* the reaction AlH(CH3)2* → Al(CH3)2* + H* on Al/Ni-terminated NiAl(110) precovered with 3.7 (Cp) per nm², 1.64 nm² cell: harmonic transition-state theory on r2SCAN+rVV10//rev-vdW-DF2 (remark: the same calculation in rev-vdW-DF2 missed its lab check on clean surfaces' barriers; the layer rearranges into a higher form than its reference, and a lower one may exist) log10 of the forward rate constant in s⁻¹ (200 °C) 9.9, log10 of the forward rate constant in s⁻¹ (300 °C) 10.5, log10 of the forward rate constant in s⁻¹ (400 °C) 11.0
* AlHCl2 adsorbed on Al/Cu-terminated η2-CuAl(001) (axes b < c < a): rev-vdW-DF2 shortest bond from adsorbate Al to surface Cu 2.37 Å, shortest bond from adsorbate Al to surface Al 3.09 Å, shortest bond from adsorbate Cl to surface Al 2.38 Å, Al-Cl bond length within the adsorbate 2.33 Å, Al-H bond length within the adsorbate 1.58 Å
* TiAl (P4/mmm), L1_0 phase strained along the normal of (110) with the in-plane dimensions held fixed: r2SCAN true tensile stress (at 1.2% tensile strain) 2.45 GPa, true tensile stress (at 3% tensile strain) 5.75 GPa, true tensile stress (at 6% tensile strain) 10.2 GPa, true tensile stress (at 9% tensile strain) 13.6 GPa
* m-ZrO2, substitutional technetium on the zirconium site (Tc_Zr), spin magnetic moments of 0 and 1 μB in charge states +3 and +2, respectively: DD-r2SCAN (remark: the host itself traps this carrier about as well) transition level above valence band (+3/+2) 0.87 eV, transition level below conduction band (+3/+2) 5.14 eV
* SiH3N(CH3)2* dissociation into SiH2N(CH3)2* and H* on Si-terminated TaSi2(10-12) with 17.7 preadsorbed Ta atoms per nm², supercell area of 1.53 nm²: r2SCAN+rVV10//rev-vdW-DF2 (remark: the same calculation in rev-vdW-DF2 missed its lab check on clean surfaces' barriers; an adsorbed state may be short-lived; it may split as it lands; the layer has a lower arrangement that the search missed) activation barrier from the adsorbed reactant 0.11 eV
* clean (111) surface of rhodium, Cl atom (in Cl4Nb; bonded to Nb, and to Rh of the surface; one of 3 alike) of reacted NbCl5 (split into Cl4Nb (on Rh) and Cl (on Rh)), coverage 1.01 × 10¹⁴ cm⁻²: PBEsol ΔSCF on r2SCAN+rVV10 geometries (remark: not checked against measurements; other products may be lower) core-level Cl 2p3/2 binding-energy shift (relative to Cl bonded to Nb in gaseous NbCl5, a mean over 5 such atoms, after adding the adsorbate-free surface's work function) -2.02 eV
* bare wurtzite ZnO(10-10), ordered monolayer of the thiol C6HF5S (R-SH → RS* + H*, R = pentafluorophenyl, H* on a surface anion): r2SCAN+rVV10 on rev-vdW-DF2 geometries (remark: not checked against measurements; a small difference, which magnifies errors) reaction energy per added molecule (on going from 2.39 to 2.98 per nm², negative if favourable) -2.6 eV, reaction energy per added molecule (on going from 2.98 to 3.98 per nm², negative if favourable) -2.1 eV
* amorphous indium gallium zinc oxide with an atomic ratio of In:Ga:Zn = 2:1:2, O atom (bonded to 2 In, 1 Ga and 1 Zn; 3.81 Å from the defect) at interstitial H (charge -1; as a hydroxyl; nearest metals In at 2.7 Å, Zn at 2.7 Å, Zn at 2.7 Å, Ga at 2.9 Å and Zn at 3.0 Å): LAK on r2SCAN geometries (remark: such values missed their lab check; a learned potential made the glass; metals trap two of the electrons, and in HSE06 such forms are almost never as stable as charge +1; includes a lasting rearrangement of the glass) quadrupole coupling C_Q of ¹⁷O -2.10 MHz
* Ga2O3 in the amorphous state, O atom (bonded to 3 Ga; 3.74 Å from the defect) at an O vacancy with one H 3.0 Å away (charge -1; as H on metal; the missing O was bonded to 3 Ga; the metals nearest to the vacant site are Ga at 1.5 Å, Ga at 1.8 Å, Ga at 2.3 Å, Ga at 3.2 Å and Ga at 3.5 Å): r2SCAN (remark: such values missed their lab check; a learned potential made the glass; metals trap two of the electrons) quadrupole coupling C_Q of ¹⁷O 5.09 MHz, field-gradient asymmetry η 0.42
* rhombohedral Bi2Te3, substitutional niobium on the bismuth site (Nb_Bi): DD-RSH-CAM distance from the Nb atom to its nearest neighbour, Te (charge -1) 2.89 Å, displacement of the Nb atom from the lattice site (charge -1) 0.20 Å
* F-covered anatase TiO2(101) surface with 5.2 nm⁻² terminal and 5.2 nm⁻² bridging F, C atom (bonded to 3 H and C; one of 2 alike) of intact adsorbed iPrOH, coverage 0.86 × 10¹⁴ cm⁻²: r2SCAN on r2SCAN+rVV10 geometries Bader charge of C (ground state) 0.05 e, Bader charge of C (with the core hole, counting its charge) -1.12 e, adsorbate's gain of Bader electrons with the core hole (which overstates the charge transfer) 0.09, range of the initial-state C 1s shifts over the like atoms (highest less lowest) 0.09 eV
* amorphous In-Ga-Zn oxide (In:Ga:Zn = 2:3:1), Ga atom (bonded to 4 O; 3.59 Å from the defect) at an O vacancy holding one H (charge -1; as H on metal; the missing O was bonded to 2 In and 2 Ga; nearest metals In at 1.6 Å, In at 2.1 Å, Ga at 2.2 Å, Ga at 2.3 Å and Zn at 3.4 Å): LAK on r2SCAN geometries (remark: such values missed their lab check; a learned potential made the glass; metals trap two of the electrons, and in HSE06 such forms are almost never as stable as charge +1) quadrupole coupling C_Q of ⁷¹Ga 13.6 MHz
* Be-doped polar orthorhombic Hf0.5Zr0.5O2 (Pca2₁) with Be on 3.12% of cation sites and charge-compensating vacancies on 1.56% of O sites, epitaxial constraint: polar phase (001), biaxial strain 0%, orientation of lowest energy for this phase, 1 SQS, Zr16Hf15BeO63: r2SCAN+rVV10 mean Bader charge of Be 1.76 e, mean Bader charge of Hf 2.73 e, mean Bader charge of Zr 2.69 e, mean Bader charge of O -1.36 e
* Si-C bond breaking by NH2O⁻ in the water-solvated Si(OSiH3)(OH)2-CH3 cluster model of a low-permittivity organosilicate, extra explicit waters: 3, etchant: 1 M, mechanism: associative: LC-ωPBE-D3(BJ)/SMD//B3LYP-D4 (remark: this method missed its lab check) Gibbs energy of the reactant complex relative to the separated reactants (25 °C) -20.0 kJ/mol, Gibbs energy of the first transition state relative to the separated reactants (Si-O forms, 25 °C) 28.9 kJ/mol, Gibbs energy of the intermediate relative to the separated reactants (adduct, 25 °C) 16.4 kJ/mol, Gibbs energy of the second transition state relative to the separated reactants (Si-C breaks and H transfer, 25 °C) 137.3 kJ/mol, Gibbs energy of the product complex relative to the separated reactants (25 °C) -92.1 kJ/mol
* atomic N adsorbed on hydroxylated α-Al2O3(0001), with 5.1 terminal OH and 5.1 bridging OH per nm², coverage 0.73 per nm²: RPBE-D3//r2SCAN+rVV10 (remark: not checked against measurements; at best metastable, as a reacted form is lower in r2SCAN+rVV10) adsorption energy (negative if bound) -0.11 eV, adsorption energy (against half a free N2 molecule) 4.95 eV
* clean (111) surface of aluminum, surface Al atom (bonded to 7 Al, and to Cl and Ta of the adsorbate; 0.3 Å above the adsorbate-free surface's top heavy atom) beside intact adsorbed TaCl5, coverage 0.91 × 10¹⁴ cm⁻²: r2SCAN on r2SCAN+rVV10 geometries Bader charge of Al (ground state) 0.67 e, Bader charge of Al (with the core hole, counting its charge) -0.55 e
* wurtzite GaN (P63mc), Cd on Ga's site next to Mg on Ga's site, in its lowest form at each charge: HSE06 (remark: the pair may not be bound; not checked against measurements) change in formation energy at a hydrostatic volume change of -1.5% (charge -2, Fermi level at the valence band top) 229 meV, change in formation energy at a hydrostatic volume change of +1.5% (charge -2, Fermi level at the valence band top) -229 meV, change in formation energy at -2% biaxial strain in the (001) plane (charge -2, Fermi level at the valence band top) 361 meV, change in formation energy at +2% biaxial strain in the (001) plane (charge -2, Fermi level at the valence band top) -691 meV, change in formation energy at -1% strain under uniaxial stress along [100] in the most favourable orientation (charge -2, Fermi level at the valence band top) -15 meV, change in formation energy at +1% strain under uniaxial stress along [100] in the most favourable orientation (charge -2, Fermi level at the valence band top) -145 meV
* ordered Hf0.5Zr0.5O2 (Pc), carbon-fluorine pair (C_O–F_O), polar orthorhombic phase, Hf and Zr in alternate (001) planes, charge 0, spin 1/2, on the O site with 1 Hf and 2 Zr at a mean 2.11 Å and the O site with 2 Hf and 2 Zr at a mean 2.19 Å, about C1 symmetry, nucleus: Zr with 6 O at 2.04 to 2.32 Å and 1 C at 2.22 Å, 2.22 Å from the atom with the most spin: r2SCAN on HSE06 geometries (remark: this charge is never the stable one) quadrupole coupling eQVzz/h of ⁹¹Zr -19.5 MHz, net spin on the atom (in its Voronoi cell) 0.060 electrons
* free-standing single-layer hexagonal BN, one impact of a neutral 5 eV F atom, incident along the normal, aimed at a point 0.1 Å from the highest B atom, on a line that passes 0.10 Å from B at the top and 1.38 Å from N at the top, slab at 0 K: r2SCAN molecular dynamics (remark: not checked against measurements; one trajectory, not a mean) energy along the normal that the reflected F lacks to escape 0.15 eV, lateral kinetic energy of the reflected F (as it comes clear) 0.43 eV
* hydrogen at an interstitial site near the junction of orthorhombic-phase Hf0.5Zr0.5O2(100) and amorphous Al2O3, 5.4 Å from interface 2 in a-Al2O3, bonded to 1 O for q = +1 and to 2 Al for q = -1: HSE06 (remark: one site in one model; its depth differs with its charge; this method missed its lab check; includes rebonding) mass-weighted displacement ΔQ between the charge states (+1/-1) 12.7 amu^½ Å
* a-InGaO (In:Ga = 1:2), Ga atom (bonded to 5 O at 1.87 to 2.22 Å), quenched structure 3, no defects: r2SCAN with semicore states (remark: such values missed their lab check; a learned potential made the glass) quadrupole coupling C_Q of ⁷¹Ga -19.5 MHz
* clean (110) surface of molybdenum, band of the umbrella of CH3 bonded to N (one mode per cell) at the reacting site after the step NMe2* → NMe* + CH3* (earlier: NMe2 is adsorbed alone), 1.1 nm² surface cell: rev-vdW-DF2 (remark: such values missed their lab check in r2SCAN+rVV10; the product may have lower forms) harmonic wavenumber 1377 cm-1
* gas-phase dissociative ionization e⁻ + P(NH2)(NHtBu)2 → P(NHtBu)2⁺ + NH2 + 2 e⁻: ωB97M-V//ωB97X-D3(BJ) (remark: not checked against measurements) thermochemical threshold energy at 0 K 8.57 eV
* the N-terminated rock-salt TaN(111) / C11b MoSi2(110) junction, listed from the bottom up, matched at 7:3 surface cells, strained by up to 2.6%, each crystal's close-packed rows turned from the last one's by 19°: r2SCAN (remark: this method missed its lab check; an idealized interface; a layer is distorted or partly rebuilt; counted to the lower form of the bare face) work of adhesion (between the lower TaN and the upper MoSi2) 1.58 J/m²